When PtPd2NiSi4 [No. 6] is calculated with WC, the density of states within about 0.2 eV of the Fermi level is 0.279 states/eV per atom.